Ag1 Au2 Cd2 Mg1 Y3 [Amm2]
functional: DFT (r2SCAN)
average nearest-neighbor distance around Cd (CN = 12): 3.189 Å

K2 P1 Rb1 [Fm-3m], (110)-oriented surface, 8.4-Å-thick slab
functional: MS1
ionization energy: 2.47 eV

Os1 Ru1 Zr8 [P-1]
functional: DFT (r2SCAN)
average nearest-neighbor distance around Os (CN = 8): 2.825 Å

Ga2Al2NP3 [R3m], neutral Al-on-P antisite (next to 3 Al and 1 Ga), 32-atom cell
functional: DFT-PBEsol
remark: doubtful: the moment doesn't fit the electron count, so bands are partly filled on this k-mesh
total magnetic moment per cell: 0.656 μB
maximum local spin moment: 0.092 μB

Co3 Fe1 [R-3m], (11-20)-oriented surface, 7.4-Å-thick slab
functional: DFT-PBEsol
work function φ: 4.35 eV

Ag1 O2 Rb1 [C2/c], (100)-oriented surface, 9.8-Å-thick slab
functional: MACE-MPA-0+D3(BJ) (machine-learned potential)
surface formation energy: 0.65 J/m^2

Ca1 O4 Sb2 [C2/m], neutral interstitial H (H<sub>i</sub>), 28 atoms/cell
functional: DFT (r2SCAN)
remark: doubtful
total magnetic moment per cell: 1 μB

Bi1 Sc1 Zr1 [I4/mmm], neutral Bi self-interstitial (Bi<sub>i</sub>), 30 atoms/cell
functional: hybrid DFT (HSE06)
DOS within ~0.4 eV of E<sub>F</sub>: 0.580 states/eV per atom

Ir2BiAsS2 [P21]
functional: MN15
remark: doubtful: it includes the strain energy of another functional's geometry
ΔE<sub>mix</sub> vs. P213 IrBiS and P213 IrAsS: 68.32 meV per atom

Ba1 Ga2 Mg1 Zn1 [I-4m2], (100)-oriented surface, 9.1-Å-thick slab
functional: v2-sregTM
DOS within ~0.2 eV of E<sub>F</sub>: 0.564 states/eV per atom

wolframite-type magnesium molybdate
functional: DFT-PBEsol
remark: without LO-TO splitting
ω<sub>max</sub>(Γ): 886 cm⁻¹

Cr15 Sb1 [I4<sub>1</sub>/amd], two solute atoms far from each other
functional: PET-OMat-S (machine-learned potential)
remark: doubtful: the cell, or its vacuum, may be too small for this result
pair interaction energy E<sub>int</sub> (negative values indicate attraction): -0.033 eV

Co1 Hf1 Mo1 Ti1 [F-43m], (110)-oriented surface, 6.6-Å-thick slab
functional: MS-B86bl
DOS within ~0.2 eV of E<sub>F</sub>: 1.198 states/eV per atom

B1 I12 Zr6 [R-3], Pb atom occupying a Zr lattice site (Pb<sub>Zr</sub>), 1 in every 12 substituted
functional: DFT (LDA)
remark: doubtful: the average over energy may be far from the value at the Fermi level itself, and can even change the other way
DOS within ~0.4 eV of E<sub>F</sub>: 0.150 states/eV per atom

LaCu2Sb2Se2O4 [I4/mmm], Co substituting for Cu, 1 in 8
functional: SOGGA
remark: doubtful: it includes the strain energy of another functional's geometry
substitution energy: 0.27 eV

Zr3FeAl3Si2 [P-62m]
functional: PET-OMat-S (machine-learned potential)
ΔE<sub>f</sub>: -0.67 eV/atom

K1 Na1 Pd1 S2 [Cmc2<sub>1</sub>], (010)-oriented surface, 22.0-Å-thick slab
functional: r2SCAN+D3(BJ)+SOC
remark: doubtful: it includes the strain energy of another functional's geometry
surface formation energy: 0.73 J/m^2

Al1 Bi1 O3, (100) film, approximately 8 Å thick, indexed in the ordered unit cell, with Y on the outermost Bi sites
functional: DFT-PBEsol
average nearest-neighbor distance: 1.963 Å
out-of-plane distance between the outermost atoms: 7.238 Å
substituent–host nearest-neighbor distance in the film: 2.235 Å

Au1 P1 Sr1 [I-4m2], (100)-oriented surface, 8.6-Å-thick slab
functional: r2SCAN+SOC
remark: doubtful: it includes the strain energy of another functional's geometry
surface formation energy: 0.99 J/m^2

Al1 Hg2 K1 S4 [I222], (100)-oriented surface, 12.8-Å-thick slab
functional: r2SCAN+D3(BJ)-ATM
surface formation energy: 0.60 J/m^2

Sr6N2OF3 [C2/m], (010) surface, 11.1 Å film
functional: DFT (LDA)
work function φ: 2.83 eV

Ti6TaAlC4 [P-6m2], neutral O interstitial, 48-atom cell, from the pure elements
functional: mBEEF
remark: doubtful: it includes the strain energy of another functional's geometry
energy of formation: -5.00 eV

Bi2 Ni4 Sb2 Zr3 [Fmm2], neutral vacancy on the Zr sublattice (V<sub>Zr</sub>) (site 1 of 2), 33-atom simulation cell, with respect to the elemental phases
functional: PET-OMat-S (machine-learned potential)
energy of formation: 2.93 eV

Se3 Te1 Zr2 [Cc], sheet, 1 layer thick
functional: HISS+SOC
electron affinity (EA): 4.92 eV

Co1 Fe1 Ti1 V1 [F-43m], (110)-oriented surface, 6.1-Å-thick slab
functional: BEEF-vdW
remark: doubtful: it includes the strain energy of another functional's geometry
surface formation energy: 2.31 J/m^2

Au4 Hf1 Pd4 [I4/mmm], (100)-oriented surface, 8.6-Å-thick slab
functional: DFT (r2SCAN)
surface formation energy: 1.52 J/m^2

As2 La1 U1 [P4/mmm]
functional: r2SCAN+SOC
remark: doubtful: the cells may be in different spin or electronic states, so their differences needn't come from the stated change
net spin moment: 0.57 μB/atom

Y2ZnIn [Fm-3m], neutral H interstitial, 32-atom cell
functional: DFT (LDA)
DOS within ~0.4 eV of E<sub>F</sub>: 0.667 states/eV per atom

Ga1 In1 Zn1 [C2/m], (001)-oriented surface, 11.9-Å-thick slab
functional: HSE03+SOC
remark: doubtful
DOS within ~0.2 eV of E<sub>F</sub>: 0.334 states/eV per atom

palladium(II) oxide chloride (Pd<sub>2</sub>OCl<sub>2</sub>) [I4<sub>1</sub>/amd]
functional: DFT-PBEsol
V/N: 19.6 Å3/atom

As1 P1 Rh2 Ti2 [P-4m2]
functional: hybrid DFT (HSE06)
calculated VBM–CBM gap: 1.69 eV

As3 S2 Sb1 Sc6 [P-1], neutral interstitial N (N<sub>i</sub>), 36-atom simulation cell, with respect to the elemental phases
functional: MS1
remark: doubtful: it includes the strain energy of another functional's geometry
energy of formation: 0.77 eV